First-principles data

ωB97X-D3(BJ) predicts that gaseous Ru(CO)4(py)⁺ (doublet, cation of: tetracarbonyl(pyridine)ruthenium) has a shortest center-to-ligand Ru-C distance of 1.934 angstrom, a longest Ru–C distance from the central atom to a ligand of 1.988 angstrom, a ruthenium–nitrogen distance of 2.143 angstrom, a smallest ∠(C–Ru–C) of 91 degrees, a maximum bond angle θ(C-Ru-C) of 168 degrees and a minimum C-Ru-N angle of 88 degrees. PBEsol on r²SCAN geometries predicts that amorphous Hf41Si11N48 with one added K atom (initially placed in the largest voids and relaxed, averaged over sites) (remark: not checked against measurements; a learned potential made the glass) has an insertion energy relative to bulk K of 1.36 eV. rev-vdW-DF2 predicts that the band of the bend of OH bonded to Ru and Si (mixed with the rock of CH3 bonded to C; one mode per cell) at the reacting site after the step O-H* + Ru(EtCp)(dmpd) → O-Ru(dmpd)* + EtCpH (dmpd = 2,4-dimethylpentadienyl) on (101) surface of α-cristobalite SiO2 with 4.9 Q³ silanols/nm² (simulation cell of 1.6 nm²) (remark: not checked against measurements; the product may have lower forms) has an infrared band strength per cell for out-of-plane polarisation of 16 km/mol. rev-vdW-DF2//r²SCAN+rVV10 predicts that the reaction Pb(C2H5)* + F* → Pb vacancy + PbF(C2H5)(g) at a top Pb atom (originally bonded to 7 F) on β-PbF2(111) slab (cell area 1.35 nm²) (remark: not checked against measurements; may include a rearrangement of the surface; the vacancy's form may be peculiar to r2SCAN+rVV10) has an energy required for desorption of the etch product of 1.86 eV.